{"compound": "V2Co3", "space_group": "I4/mmm", "system": "at 8 GPa", "method": "PBEsol", "average volume per atom [Å³ per atom]": 10.8}
{"compound": "VNi2Zn", "space_group": "P4/mmm", "method": "vdW-DF-cx", "calculated E_gap [eV]": 0.00}